Computed values

With DFT-r2SCAN, we obtain for the (1 0 0) facet of MnCo5Zn2 in I4/mmm (10.0 Å thick layer) a density of states within about 0.2 eV of the Fermi level of 0.631 states/eV per atom, a spin polarisation near the Fermi level of -44.99 % and a largest spin moment on one atom of 3.831 μB. With DFT-PBEsol, we obtain for the (1 0 0) facet of Cu7GaSi2 in I4/mmm (4.0 Å thick layer) a density of states within about 0.2 eV of the Fermi level of 0.312 states/eV per atom. Calculations on the (1 0 0) facet of ZrIn3 in I4/mmm (10.6 Å thick layer) with WC yield a density of states within about 0.2 eV of the Fermi level of 0.756 states/eV per atom. With DFT-r2SCAN, we obtain for the (10-10) facet of Nb4V2Mo3 in P-3m1 (11.6 Å thick layer) a density of states within about 0.2 eV of the Fermi level of 1.012 states/eV per atom. Calculations on MgLaSn in P4/nmm with r2SCAN-L yield a density of states within about 0.2 eV of the Fermi level of 0.905 states/eV per atom. With DFT (LDA), we obtain for the (11-20) facet of Co2AuCu3Sn6 in P312 (3.5 Å thick layer) a density of states within about 0.2 eV of the Fermi level of 0.828 states/eV per atom. Calculations on the (1 0 0) facet of MgPd8 in I4/mmm (16.5 Å thick layer) with DFT-r2SCAN yield a density of states within about 0.2 eV of the Fermi level of 1.242 states/eV per atom. Calculations on a (111)-oriented film of K2VBr6 (thickness ≈ 12 Å, indices referred to the ordered cell, Rb substituted for the outermost K) with DFT-r2SCAN (remark: doubtful: the average over energy may be far from the value at the Fermi level itself, and can even change the other way) yield a density of states within about 0.2 eV of the Fermi level of 0.521 states/eV per atom. Calculations on TaV5W4 in P4/mmm with DFT-r2SCAN yield a density of states within about 0.2 eV of the Fermi level of 0.994 states/eV per atom. With WC, we obtain for NiAgCu5 in R3m a density of states within about 0.2 eV of the Fermi level of 0.461 states/eV per atom, a spin polarisation near the Fermi level of -15.52 % and a largest spin moment on one atom of 0.235 μB. With MS-PBEl, we obtain for a (100)-oriented film of MgPt2In (t_film ≈ 8 Å, surface ∥ parent {110}_tet) (remark: doubtful) a density of states within about 0.2 eV of the Fermi level of 0.429 states/eV per atom. With DFT-PBEsol, we obtain for the (1 1 0) facet of Ga-III in I4/mmm (18.0 Å thick layer) a density of states within about 0.2 eV of the Fermi level of 0.398 states/eV per atom. With DFT (LDA), we obtain for a (110)-oriented film of YbIr (t ≈ 12 Å, outermost Ir atoms replaced with Pd) a density of states within about 0.2 eV of the Fermi level of 4.957 states/eV per atom. Calculations on the (1 0 0) facet of MgLaPd2Al in P4/nmm (12.8 Å thick layer) with MVS yield a density of states within about 0.2 eV of the Fermi level of 0.628 states/eV per atom. Calculations on Ti4FePd3 in P4/mmm with DFT-HSE06 yield a density of states within about 0.2 eV of the Fermi level of 0.605 states/eV per atom. With DFT (LDA), we obtain for the (1 1 0) facet of Mg5AgIn4 in P4/mmm (6.9 Å thick layer) a density of states within about 0.2 eV of the Fermi level of 0.584 states/eV per atom.